Crystal; Symmetry; Case; Theory; Remark; Result
(10-11) trigonal IrPdRh surface; P-3m1, trigonal; 9.2 Å thick film; TM; doubtful: it includes the strain energy of another functional's geometry; surface energy per unit area 2.62 J/m2
orthorhombic Nb₅Si₃; Fmmm, orthorhombic; -; HISS; -; density of electronic states g(E) within roughly 0.4 eV on either side of the Fermi level 0.295 states/eV per atom
(11-20) rhombohedral Cl₆MnSnTl₂ surface; R-3, rhombohedral; 14.8 Å thick film; r2SCAN+rVV10; "not the ground state; doubtful: it includes the strain energy of another functional's geometry"; surface energy per unit area 0.20 J/m2
tetragonal Ni₃PtSb₄Sr₂; P-4m2, tetragonal; Vac_{Sb} (q = 0) (site 1 of 3), 30-atom cell, μi = μi(pure element); BEEF-vdW; doubtful: it includes the strain energy of another functional's geometry; defect formation enthalpy ΔHf 1.18 eV